First-principles data

Bi2O3 in Pm / r²SCAN / Bader volume averaged over Bi sites: 21.3 Å3 / Bader volume averaged over O sites: 14.8 Å3